Simulation summary

Task: estimate the rev-vdW-DF2 result for Se₈VW₃ [P6̄m2].
Answer: DOS within ~0.4 eV of EF 0.204 states/eV per atom, near-EF spin polarization -12.20 % and highest spin moment of any atom 0.817 μ_B

Task: estimate the r²SCAN+SOC result for Zr_Ca in CaGe₂MgNi [I4̄m2] (1 of 5 replaced).
Answer: DOS within ~0.4 eV of EF 0.326 states/eV per atom

Task: estimate the PBEsol result for neutral Va_V in Si₄TiV [C2/m] (36 atoms/cell) (remark: doubtful: it relaxed to a cell whose proportions differ from the given one's by over 8%).
Answer: DOS within ~0.4 eV of EF 0.397 states/eV per atom

Q: What does r²SCAN+SOC give for neutral Va_Al (site 1 of 3) in AgAl₃CuPt [Pmm2] (24 atoms/cell)?
A: The DOS within ~0.4 eV of EF is 0.374 states/eV per atom.

Q: What does LDA give for a neutral Ni vacancy in BaNi2Si [P63/mmc] (32-atom cell)?
A: The DOS within ~0.4 eV of EF is 0.719 states/eV per atom.

Q: What does r2SCAN give for B₄VZr [P6/mmm]?
A: The DOS within ~0.4 eV of EF is 0.328 states/eV per atom.

Q: What does HISS give for Ge_C in α-niobium hemicarbide [Pnma] (1 of 8 replaced)?
A: The DOS within ~0.4 eV of EF is 0.243 states/eV per atom.

Task: estimate the PBEsol result for neutral Va_Co (next to 11 Co and 1 Cu) in Co₈Cu [I4/mmm] (27 atoms/cell).
Answer: DOS within ~0.4 eV of EF 1.076 states/eV per atom, near-EF spin polarization -60.89 %, total spin moment ms of the cell 36.73 μ_B and highest spin moment of any atom 1.709 μ_B

Task: estimate the PBEsol result for AsScSeY [R3m].
Answer: DOS within ~0.4 eV of EF 0.457 states/eV per atom

Task: estimate the LDA result for Cd_In (2-fold site) in Bi₂In₂Sn [C2/m] (1 of 12 replaced) (remark: doubtful).
Answer: DOS within ~0.4 eV of EF 0.438 states/eV per atom

Task: estimate the r²SCAN+D3(BJ) result for neutral Nᵢ in LaPd₉Y₂ [P4/mmm] (24 atoms/cell).
Answer: DOS within ~0.4 eV of EF 0.229 states/eV per atom

Q: What does MS1 give for Si_N (6-fold site) in N₂WZn [P6₃mc] (25% Si doping)?
A: The DOS within ~0.4 eV of EF is 0.331 states/eV per atom.

Q: What does PBEsol give for CrRu₂ [Pnma]?
A: The DOS within ~0.4 eV of EF is 0.861 states/eV per atom.

Q: What does GAM give for Zr4Ir4FeCoNi2Al4 [I-42m]?
A: The DOS within ~0.4 eV of EF is 0.639 states/eV per atom, the near-EF spin polarization is 3.46 % and the highest spin moment of any atom is 2.242 μ_B.

Q: What does PBEsol give for As₂CoLa [I4/mmm] (remark: doubtful: it relaxed to a cell whose proportions differ from the given one's by over 8%)?
A: The DOS within ~0.4 eV of EF is 0.703 states/eV per atom, the near-EF spin polarization is 12.09 % and the highest spin moment of any atom is 0.495 μ_B.

Q: What does LDA give for CrIr₆V [P6̄m2]?
A: The DOS within ~0.4 eV of EF is 0.655 states/eV per atom.

Task: estimate the optB88-vdW result for Bi_Hf (site 1 of 2) in Hf₂Se₈TaTi [P2/m] (1 of 4 replaced).
Answer: DOS within ~0.4 eV of EF 0.499 states/eV per atom

Task: estimate the r2SCAN result for Y2Ni4CuAs3 [P-4m2].
Answer: DOS within ~0.4 eV of EF 0.539 states/eV per atom

Q: What does r²SCAN+rVV10 give for neutral Va_Fe (next to 8 Ni and 4 Pt) in Fe₄Ni₉Pt₃ [Cmmm] (32 atoms/cell)?
A: The DOS within ~0.4 eV of EF is 0.549 states/eV per atom, the near-EF spin polarization is -51.94 %, the total spin moment ms of the cell is 38.48 μ_B and the highest spin moment of any atom is 3.365 μ_B.

Task: estimate the HSE06 result for Sb_Ta in TaSi₂ (tantalum disilicide) [P3₂12] (1 of 9 replaced).
Answer: DOS within ~0.4 eV of EF 0.246 states/eV per atom

Q: What does r2SCAN give for Hg_Cu (site 1 of 2) in enargite-type Cu₃S₄Sb (1 of 12 replaced)?
A: The DOS within ~0.4 eV of EF is 0.333 states/eV per atom.

Q: What does HSE06 give for NbNi₂ [I4/mmm]?
A: The DOS within ~0.4 eV of EF is 0.370 states/eV per atom.

Q: What does EV93 give for neutral Ga_Al (site 5 of 5) in Al₁₂GaZn₃ [P4/mmm] (32 atoms/cell)?
A: The DOS within ~0.4 eV of EF is 0.387 states/eV per atom.

Task: estimate the LDA result for C_N in ordered Hf₂In₀.₅Ga₀.₅N [P6̄m2] (1 of 8 replaced).
Answer: DOS within ~0.4 eV of EF 0.333 states/eV per atom